Calculated properties

When a ZnSnAsSb(010) slab (space group Cc) (thickness t = 8.6 Å) is calculated with DFT (r2SCAN), the electron affinity is 4.40 eV. When a Pt3Ni5(110) slab (space group P4/mmm) (thickness t = 7.5 Å) is calculated with DFT (r2SCAN), the density of states within about 0.2 eV of the Fermi level is 1.044 states/eV per atom, the spin polarisation near the Fermi level is -57.36 % and the largest spin moment on one atom is 1.172 μB. When Ag6NiF8 (space group R-3) is calculated with OFR2, the density of states within about 0.4 eV of the Fermi level is 0.375 states/eV per atom, the spin polarisation near the Fermi level is -33.67 % and the largest spin moment on one atom is 1.660 μB. We ran DFT (r2SCAN) on a Pb substitutional on Al (site 4 of 5) in Pt3NiAl5 (space group P3m1) (1/20 substitution) and found that its substitution energy is 1.79 eV.